[SevenNet-l3i5+D3(BJ) (machine-learned potential)] monoclinic C3O8Sn [C2, monoclinic]: Hill-averaged shear modulus GH = 52.49 GPa, Hill-averaged Young's modulus = 133.3 GPa
[PET-OMAD-S (machine-learned potential)] CaZn2NSb [Pmmm]: Hill-averaged shear modulus GH = 42.66 GPa, Hill-averaged Young's modulus = 107.4 GPa, Poisson's ratio (Voigt–Reuss–Hill average) = 0.259, polycrystalline longitudinal elastic wave velocity vl = 4.730 km s⁻¹, transverse acoustic velocity vT in polycrystalline form = 2.699 km s⁻¹, Debye temperature from elastic constants = 344.7 K
[LDA] GaAlPSb [Pmm2]: Hill-averaged shear modulus GH = 38.72 GPa, Hill-averaged Young's modulus = 97.72 GPa, Poisson's ratio (Voigt–Reuss–Hill average) = 0.262, theoretical Vickers hardness (Hv, empirical model) = 5.847 GPa, polycrystalline longitudinal elastic wave velocity vl = 5.275 km s⁻¹
[PBEsol] cubic PTO [Pm-3m, cubic]: Hill-averaged shear modulus GH = 98.77 GPa, Hill-averaged Young's modulus = 252.6 GPa, elastic tensor component C11 = 318.1 GPa, elastic tensor component C12 = 126.0 GPa, elastic tensor component C44 = 100.6 GPa; vs expt.: C11 = 234 GPa (cubic paraelectric, 783 K), C44 = 62 GPa (cubic paraelectric, 783 K); PbTiO3 (P4mm): Young's modulus = 81 GPa (298 K)
[MACE-MPA-0 (machine-learned potential)] orthorhombic ORbSeTi [Pmm2, orthorhombic]: Hill-averaged shear modulus GH = 10.33 GPa, Hill-averaged Young's modulus = 28.21 GPa
[PBE+D3(BJ)] rhombohedral BrMg2P [R3m, rhombohedral], lattice fixed to that of Mg2PI: Hill-averaged shear modulus GH = 7.52 GPa, Hill-averaged Young's modulus = 18.62 GPa, elastic tensor component C11 = 58.01 GPa, elastic tensor component C12 = 29.99 GPa, elastic tensor component C13 = 1.83 GPa
[PET-OMAD-S (machine-learned potential)] Ti3PtSi4 [Pm]: Hill-averaged shear modulus GH = 53.76 GPa, Hill-averaged Young's modulus = 144.1 GPa
[SevenNet-l3i5 (machine-learned potential)] tetragonal ordered Al0.5Ga0.5P [P4/mmm, tetragonal]: Hill-averaged shear modulus GH = 43.94 GPa, Hill-averaged Young's modulus = 114.0 GPa, elastic tensor component C11 = 149.0 GPa, elastic tensor component C12 = 86.42 GPa, elastic tensor component C13 = 44.29 GPa, elastic tensor component C33 = 193.0 GPa